{"compound": "H2 O8 Si2 Sr5 (100) surface", "space_group": "No. 14", "method": "r2SCAN", "surface energy [J/m2]": 0.78}
{"compound": "Ag1 Al1 Be2 Te4 (102) surface", "space_group": "No. 121", "method": "r2SCAN+rVV10", "surface energy [J/m2]": 0.46}
{"compound": "Bi13 O24 Y3 (10-11) surface", "space_group": "No. 146", "method": "r2SCAN", "surface energy [J/m2]": 0.46}
{"compound": "W35C37", "space_group": "P-6m2", "system": "(10-10) surface", "method": "r2SCAN", "surface energy [J/m2]": 3.44}